Formula, Space group, Method, Magnetic moment per atom [μB/atom]
MgInSb, F-43m, r2SCAN meta-GGA, 0.0
Li5AuO4, C2/m, r2SCAN meta-GGA, 0.0
NbB2, I4_1/amd, DFT (PBEsol), 0.0
Na2(NO2)(NO3), P1, r2SCAN meta-GGA, 0.0
HfN6, P6_3/m, r2SCAN meta-GGA, 0.0
Ga7Zr3N9, P3m1, r2SCAN meta-GGA, 0.0
Mg2NiH4, I-42m, r2SCAN meta-GGA, 0.0
KW4O8, I4/m, r2SCAN meta-GGA, 0.0
ZnIBr, Cc, r²SCAN+rVV10, 0.0
Na2BiCuCl6, R3, r2SCAN meta-GGA, 0.0
ScCl3, R-3, rev-vdW-DF2, 0.0
Li2Sr2Hg, I4/mmm, r2SCAN meta-GGA, 0.0
TlNbTe2, P-6m2, optB88-vdW, 0.0
Cs2ZrSeCl4, Immm, r2SCAN meta-GGA, 0.0
Li2NiH5, P4/mmm, r2SCAN meta-GGA, 0.0
NbHS2, R3m, rev-vdW-DF2, 0.0
CdSeO4, Pmn21, r2SCAN meta-GGA, 0.0
CaMo2Al20, Fd-3m, r2SCAN meta-GGA, 0.0
AgPbBiF8, I-4, r2SCAN meta-GGA, 0.0
BaB2O2(OH)2, C2/m, r2SCAN meta-GGA, 0.0
LiLa2O2(PO4), P2/c, r2SCAN meta-GGA, 0.0
LiSr2Ge3, Fmmm, r2SCAN meta-GGA, 0.0
Na2TiWO6, P21/c, r2SCAN meta-GGA, 0.0
Sc2AlSi2, Immm, DFT (PBEsol), 0.0
YNb3S6, Cm, r2SCAN meta-GGA, 0.0
cubic perovskite BaSiO3, -, r²SCAN+rVV10, 0.0
Pb5Al3F19, I4cm, r2SCAN meta-GGA, 0.0
ZnGeAsP, P2, HSE06 hybrid DFT, 0.0
CoP2, P21/c, r2SCAN meta-GGA, 0.0
SrCaSi2P4, I-4, r2SCAN meta-GGA, 0.0
LiSrSb, Pnma, HSE06 hybrid DFT, 0.0
PdZn2, Pnma, DFT-LDA, 0.0